Simulation summary

Compound & Space group & Functional & Result \\
\hline
CuAu-ordered GaAlN$_2$ & P$\bar{4}$m2 & full matrix elements in PBEsol, on HSE06's bands & electron mobility calculated with full electron–phonon matrix elements 1000 cm²/Vs \\
gallium arsenide & - & full matrix elements in PBEsol, on HSE06's bands & electron mobility calculated with full electron–phonon matrix elements 13000 cm²/Vs; hole mobility calculated with full matrix elements 470 cm²/Vs \\
tetragonal Bi$_2$OSe$_2$ & P4/nmm & full matrix elements in PBEsol, on HSE06's bands & electron mobility calculated with full electron–phonon matrix elements 350 cm²/Vs \\
Zn4OSe3 & P-43m & full matrix elements in PBEsol, on HSE06's bands & electron mobility calculated with full electron–phonon matrix elements 1000 cm²/Vs \\